[DFT-LDA] HgAsOSe in #5: calculated band gap = 0.83 eV
[HSE06 hybrid DFT] Lu3Sb2S in #164: calculated band gap = 0.00 eV